DFT results

Pr2(HPO3)3·H2O (space group #14) by DFT (r2SCAN) => electron density-of-states effective mass 8.8 m0, Nc at 300 K 6.5e+20 cm⁻³, energy distance from the lowest conduction band to the next 0.00 eV, mh* 26 m0, hole DOS mass mdh 16 m0, effective density of states for holes at T = 300 K 1.6e+21 cm⁻³
Sr4Pd4Si (space group #86) by DFT (r2SCAN) => mean atomic volume 26.7 Å³ per atom
CsTlTcBr6 (space group #5) by r²SCAN+rVV10 => first-neighbor distance r(Tc–Br) 2.52 Å, first-neighbor distance r(Tl–Br) 3.19 Å, first-neighbor distance r(Cs–Br) 3.51 Å
Ca3Au3Zn2 (space group Cmcm) by DFT (r2SCAN) => lightness (L*) 85, color coordinate a* 2, b* coordinate in CIELAB colour space 1, chroma C* 3
Na3SmDy2Se6 (space group #12) by r²SCAN+rVV10 => electron density-of-states effective mass 1.3 m0, Nc at 300 K 3.6e+19 cm⁻³, energy distance from the lowest conduction band to the next 0.49 eV, mh* 0.82 m0, hole DOS mass mdh 1.5 m0, effective density of states for holes at T = 300 K 4.7e+19 cm⁻³
Tb2Fe17C3 (space group #166) by DFT (r2SCAN) => site-projected moment m(Tb), neglecting 4f moments -0.11 μ_B, site-projected moment m(C), neglecting 4f moments -0.14 μ_B
NaLaScNbO6 (space group #12) by hybrid DFT (HSE06) => calculated band-gap energy 4.67 eV
Rb3Ce3CrSe8 (space group #166) by r²SCAN+rVV10 => magnetic moment 0.33 μB per atom